Computed values

formula  symmetry  system  functional  remark  result  measured
hexagonal CHF₃  P6₃, #173  at a pressure of 3 GPa  DFT-LDA  doubtful  electron band mass 4.14 mₑ  -
monoclinic K₄CuAgSbBi  Cm, #8  +1% uniaxial strain parallel to [001]  HSE06 hybrid DFT  -  computed lowest direct band-gap energy E_dir 1.792 eV  -
hexagonal RbIn₂TlSe₄  P6̄m2, #187  -  PET-OMAD-S (machine-learned potential)  -  volume per atom 27.2 A^3/atom  -
orthorhombic C₂N₂S  Cmce, #64  -  HSE06+D3  doubtful: two programs disagree under rVV10  c lattice constant 12.97 Å  -
trigonal TaNbInC  P3̄m1, #164  -  WC  -  near-Fermi-level density of states (DOS, window half-width ≈ 0.2 eV) 0.422 states/eV per atom  -
tetragonal Mg₅RhCu  P4/mmm, #123  -  PET-OMAD-S (machine-learned potential)  -  formation energy per atom -0.11 eV atom⁻¹  -
Fe4Co3PdB4  Amm2  -  PET-OMat-S (machine-learned potential)  -  Voigt–Reuss–Hill shear modulus 99.14 GPa; isotropic Young's modulus in the Voigt–Reuss–Hill (VRH) scheme 259.1 GPa; ν (Hill average) 0.306; longitudinal wave velocity of the polycrystalline aggregate 6.596 km s⁻¹; transverse wave speed cT in a polycrystalline solid 3.484 km s⁻¹; elastic Debye temperature θD 551.1 K  -
tetragonal AgGa₂PSe₂  I4̄m2, #119  -  TASK  -  median optical transition energy 5.783 eV  -
orthorhombic LaY₂RhPd₂Sn₃  Amm2, #38  -  DFT (PBEsol)  -  formation energy per atom -0.98 eV atom⁻¹  -
GeSiCSn  I212121  -  evGW@r2SCAN  -  computed bandgap energy 0.86 eV  -
TeSeO4  Ima2  -1.5% biaxial strain in the (100) plane  HSE06 hybrid DFT  -  computed bandgap energy 4.04 eV  -
zinc-blende titanium mononitride  -  -  MS2  doubtful: it includes the strain energy of another functional's geometry  energy relative to the WC-type phase 26.23 meV atom⁻¹  -
orthorhombic NbZr₂TiN₂  Amm2, #38  -  mBEEF  -  formation energy per atom -1.22 eV atom⁻¹  -
tetragonal Sc₄FePt  P4/mmm, #123  -  TM  -  reflectivity at 589 nm 49.70 %; index of refraction at 589 nm 2.249; extinction coefficient k at 589 nm 2.708; index of refraction at 193 nm 1.253; extinction coefficient k at 193 nm 2.126  -
orthorhombic ordered Sr₀.₅Ca₀.₅NbO₃  Pmn2₁, #31  +1.5% uniaxial strain parallel to [010]  PET-OMat-S (machine-learned potential)  -  volume per atom 13.2 A^3/atom  -
In2O3  C2/m  at 10 GPa  HSE06 hybrid DFT  -  computed lowest direct band-gap energy E_dir 2.528 eV  In2O3 (Ia-3) at ambient pressure: band gap = 2.89 eV